Crystal	System	Theory	Remark	Net Ir growth per cycle (100 °C) [atoms/nm²]
IrCl(CO)3/O2 thermal ALD process for Ir on Ir(111)	doses: 10 Pa for 2 s then 100 Pa for 10 s, with 5 s purges	a mean-field microkinetic model on r2SCAN+rVV10//rev-vdW-DF2 (worse than guessing on published processes)	this model missed its lab check; the model has no sink for the precursor's carbon, so any that stays limits growth; no growth of Ir; that may be false, as this functional puts deposition too far uphill; not yet steady	0.017